Formula  Symmetry  Case  Functional  Work function [eV]
AgMgBa (001)  Pnma  4.5 Å thick film  DFT-r2SCAN  2.13
NiGe2  Fm-3m  (111) surface, 13.1 Å film  DFT-PBEsol  4.46
Ga2VZr6  -  (10-10) slab, approximately 13 Å thick, indexed in the ordered unit cell, with Sn on the outermost Ga sites  optPBE-vdW  4.02
Ru2Co2NiSi10  -  (110) film, about 9 Å thick (on the ordered crystal's own axes)  DFT (LDA)  5.08